First-principles data

When TmAgSe2 [Pnma] is calculated with r2SCAN, the energy of formation is -1.42 eV per atom. We ran r²SCAN+U on Sb4SiSe4S4 [No. 216] and found that its energy of formation is -0.36 eV per atom. We ran r²SCAN+rVV10 on Ba2Si2Te [No. 122] and found that its energy of formation is -0.93 eV per atom. We ran HSE06 on Zn5Al18O32 [P-42m] and found that its energy of formation is -2.88 eV per atom. When LaMgCu [No. 189] is calculated with r2SCAN, the energy of formation is -0.16 eV per atom. We ran r²SCAN+rVV10 on CoNb4S9 [Cm] and found that its energy of formation is -0.95 eV per atom. We ran r2SCAN on KTlBa5Nb8O26 [No. 12] and found that its energy of formation is -2.97 eV per atom. We ran r²SCANh on Mg7Cd8SnSi16P32 [No. 81] and found that its energy of formation is -0.37 eV per atom.